formula, symmetry, case, functional, remark, enthalpy referenced to the 2H polymorph with trigonal prismatic coordination [meV atom⁻¹]
rhombohedral niobium(IV) sulfide, "R3m, no. 160", pressure: 8 GPa, LDA, doubtful: it includes the strain energy of another functional's geometry, -17.68